formula, case, method, remark, result
wurtzite-type AlN with erbium substituted on 50% of the cation sites, "zero pressure, one Al24Er24N48 SQS, single-domain state", r2SCAN+rVV10, this method missed its lab check, "piezoelectric constant d33 34.2 pm/V; piezoelectric constant d31 -13.9 pm/V; piezoelectric constant d15 -3.0 pm/V; piezoelectric constant d33,f of a clamped film (along c) 15.07 pm/V"
gas-phase reaction Al(EtCp)Cl2 → AlHCl2 + cyclo[C(CHCH3)CHCHCHCH], -, ωB97M-V//PBE0-D3(BJ), not checked against measurements, reaction enthalpy at 298 K 196.7 kJ/mol
F_O defect in a-In-Zn-O (In/Zn = 1/1), "O site originally coordinated by four In atoms at 2.10, 2.14, 2.17 and 2.18 Å", DFT-r2SCAN, a learned potential made the glass; not checked against measurements; one site in one model, "reaction energy of filling the O vacancy (negative if favourable) (from ½F2, charge 0 when empty and +1 when filled, Fermi level at the conduction band minimum) -4.75 eV; reaction energy of filling the O vacancy (negative if favourable) (from ½F2, charge +2 when empty and +1 when filled, Fermi level at the conduction band minimum) -3.79 eV"
layer of adsorbed CH3O on N-terminated ε-TaN(10-11), in-plane cell area 1.12 nm², optB88-vdW//rev-vdW-DF2, "not checked against measurements; the surface itself rearranges; a forced packing, past saturation", "mean formation energy per adsorbate (11.6 per nm², against CH4(g), H2O(g) and H2(g)) -0.11 eV; mean formation energy per adsorbate (12.5 per nm², against CH4(g), H2O(g) and H2(g)) 0.16 eV"
an isolated pair of neutral Ge and Pb atoms, "lowest electronic state found, positive if the Pb end is positive", scalar-relativistic r2SCAN, -, dipole moment (0.35 Å apart) -2.39 D; dipole moment (0.4 Å apart) -3.69 D; dipole moment (0.45 Å apart) -1.97 D; dipole moment (0.5 Å apart) 2.13 D; dipole moment (0.6 Å apart) 1.25 D; dipole moment (0.7 Å apart) 0.50 D
"SiOCH model surface of methylated a-SiO2 (2.8 Si-CH3/nm², 1.4 OH/nm²)", "reaction O-H* + MoO2Br2 → O-MoOBr2(OH)*, A = 1.45 nm² per cell", optB88-vdW//r2SCAN+rVV10, not checked against measurements; one patch of a glass that a learned potential made; the slab may have a lower form, reaction energy (from the separated reactants to the adsorbed products) -0.55 eV
a-InGaZnO (In:Ga:Zn = 1:3:6), "Zn atom (neighbours O at 1.97, 2.00, 2.03 and 2.08 Å; nearest metal Ga at 3.02 Å; 4.73 Å from the defect) at an O vacancy (charge +1; the missing O was bonded to 1 Ga and 3 Zn; nearest metals Zn at 1.7 Å, Zn at 1.9 Å, Zn at 2.2 Å, Zn at 2.9 Å and Ga at 2.9 Å)", LAK on r2SCAN geometries, not checked against measurements; a learned potential made the glass; the isotropic part lacks core polarization; this form is never the stable one in HSE06, isotropic ⁶⁷Zn hyperfine coupling 9.3 MHz; principal ⁶⁷Zn hyperfine value (smallest in size) 8.9 MHz; principal ⁶⁷Zn hyperfine value (middle in size) 9.0 MHz; principal ⁶⁷Zn hyperfine value (largest in size) 9.8 MHz
wurtzite-type AlN with gallium substituted on 66.7% of the cation sites, "zero external stress, single Ga32Al16N48 SQS cell, concerted ferroelectric switching via layered hexagonal geometry", HSE06 on r2SCAN+rVV10 geometries, -, computed band gap (at the transition state) 3.29 eV